First-principles data

- non-crystalline Ga0.78Sn0.22O1.61: r2SCAN+rVV10 (remark: a learned potential made the glass) mass density 5.61 g/cc
- non-crystalline Ge27Sb10Se34Te29: r2SCAN+rVV10 (remark: a learned potential made the glass) mass density 5.00 g/cc
- amorphous Ge24As22S29Se25: r2SCAN+rVV10 (remark: a learned potential made the glass) mass density 3.782 g/cc, tensile modulus 20.347 GPa, average coordination number 2.690, mean bond length 2.351 Å, energy of formation ΔEf -0.150 eV per atom
- amorphous Si50K30P20 oxide: r2SCAN+rVV10 (remark: a learned potential made the glass) mass density 2.33 g/cc
- non-crystalline Ga0.36Sn0.24In0.2Zn0.2O1.52: r2SCAN+rVV10 (remark: a learned potential made the glass) mass density 5.97 g/cc
- non-crystalline Si0.62Al0.18P0.13Mg0.07O1.905: r2SCAN+rVV10 (remark: a learned potential made the glass) mass density 2.34 g/cc
- non-crystalline Si45Te55: r2SCAN+rVV10 (remark: a learned potential made the glass) mass density 4.16 g/cc
- non-crystalline N36W64: r2SCAN (remark: a learned potential made the glass) mass density 15.5 g/cc
- non-crystalline Ta0.6Nb0.23La0.17O2.33: r2SCAN+rVV10 (remark: a learned potential made the glass) mass density 6.58 g/cc
- amorphous Ge24Se55Te21: r2SCAN+rVV10 (remark: a learned potential made the glass) mass density 4.54 g/cc
- non-crystalline Si0.51Ca0.49O1.51: r2SCAN+rVV10 (remark: a learned potential made the glass) mass density 2.83 g/cc
- non-crystalline Zr0.67Y0.26Si0.07OxNy (N/(N+O) = 0.36): r2SCAN+rVV10 (remark: a learned potential made the glass) mass density 5.334 g/cc, tensile modulus 126.009 GPa, mean number of nearest neighbours around a cation 5.926, mean bond length 2.181 Å, energy of formation ΔEf -2.894 eV per atom
- non-crystalline As29Ge39Te32: r2SCAN+rVV10 (remark: a learned potential made the glass) mass density 5.286 g/cc, tensile modulus 34.598 GPa, average coordination number 3.117, mean bond length 2.585 Å, energy of formation ΔEf 0.088 eV per atom
- amorphous Si65Sc27Ta8 oxide: a learned potential mass density 2.993 g/cc, total atomic number density 69.468 atoms/nm³, mean cation co-ordination number 4.517
- non-crystalline Zr0.46Hf0.24Ti0.16Lu0.14O1.93: r2SCAN+rVV10 (remark: a learned potential made the glass) mass density 6.71 g/cc
- amorphous Fe66B18Hf16: r2SCAN (remark: a learned potential made the glass) mass density 9.21 g/cc
- non-crystalline La0.46Hf0.36Si0.18O1.77: r2SCAN+rVV10 (remark: a learned potential made the glass) mass density 6.72 g/cc
- non-crystalline Si0.79Al0.21OxNy (N/(N+O) = 0.13): r2SCAN+rVV10 (remark: a learned potential made the glass; the cells have voids) mass density 2.49 g/cc
- non-crystalline Si0.63Ta0.26Al0.11OxNy (N/(N+O) = 0.39): a learned potential mass density 4.241 g/cc, total atomic number density 74.223 atoms/nm³, mean cation co-ordination number 4.293
- non-crystalline Si0.69Li0.24B0.07O1.605: r2SCAN+rVV10 (remark: a learned potential made the glass) mass density 2.200 g/cc, tensile modulus 53.143 GPa, mean number of nearest neighbours around a cation 3.792, mean bond length 1.683 Å, energy of formation ΔEf -2.854 eV per atom
- a-Ta<sub>13.7</sub>Ge<sub>12.4</sub>Hf<sub>5</sub>O<sub>68.9</sub>: r2SCAN+rVV10 (remark: a learned potential made the glass) mass density 6.374 g/cc, tensile modulus 80.981 GPa, mean number of nearest neighbours around a cation 5.147, mean bond length 1.915 Å, energy of formation ΔEf -2.627 eV per atom
- non-crystalline Hf0.53Zr0.27Ti0.15Al0.05O1.975: r2SCAN+rVV10 (remark: a learned potential made the glass) mass density 7.465 g/cc, tensile modulus 141.827 GPa, mean number of nearest neighbours around a cation 6.305, mean bond length 2.087 Å, energy of formation ΔEf -3.622 eV per atom
- non-crystalline Sr0.39Ta0.31Zr0.3O1.765: r2SCAN+rVV10 (remark: a learned potential made the glass) mass density 5.89 g/cc
- a-Co26Hf15Ni59: r2SCAN (remark: a learned potential made the glass; some cells are partly ordered) mass density 10.5 g/cc
- non-crystalline Hf0.54Al0.27Si0.19O1.865: r2SCAN+rVV10 (remark: a learned potential made the glass) mass density 6.509 g/cc, tensile modulus 126.333 GPa, mean number of nearest neighbours around a cation 5.344, mean bond length 1.966 Å, energy of formation ΔEf -3.432 eV per atom
- amorphous Zr51Hf49 oxynitride with 34% N: r2SCAN+rVV10 (remark: a learned potential made the glass) mass density 7.810 g/cc, tensile modulus 161.804 GPa, mean number of nearest neighbours around a cation 6.167, mean bond length 2.143 Å, energy of formation ΔEf -2.980 eV per atom
- non-crystalline Ge14Sb33Te53: r2SCAN+rVV10 (remark: a learned potential made the glass) mass density 5.79 g/cc
- non-crystalline Hf0.46Al0.29Sc0.13Si0.12O1.79: r2SCAN+rVV10 (remark: a learned potential made the glass) mass density 6.313 g/cc, tensile modulus 141.190 GPa, mean number of nearest neighbours around a cation 5.507, mean bond length 1.993 Å, energy of formation ΔEf -3.495 eV per atom
- non-crystalline In0.38Hf0.29Zn0.23Sn0.1O1.58: r2SCAN+rVV10 (remark: a learned potential made the glass) mass density 7.396 g/cc, tensile modulus 109.257 GPa, mean number of nearest neighbours around a cation 5.498, mean bond length 2.097 Å, energy of formation ΔEf -2.364 eV per atom
- non-crystalline Al0.55B0.45O1.5: r2SCAN+rVV10 (remark: a learned potential made the glass) mass density 2.65 g/cc
- non-crystalline Ta0.73Ti0.22Bi0.05O2.34: r2SCAN+rVV10 (remark: a learned potential made the glass) mass density 6.995 g/cc, tensile modulus 93.276 GPa, mean number of nearest neighbours around a cation 5.701, mean bond length 1.979 Å, energy of formation ΔEf -3.015 eV per atom
- non-crystalline S18Sb53Se7Te22: r2SCAN+rVV10 (remark: a learned potential made the glass) mass density 5.466 g/cc, tensile modulus 23.215 GPa, average coordination number 2.643, mean bond length 2.761 Å, energy of formation ΔEf -0.050 eV per atom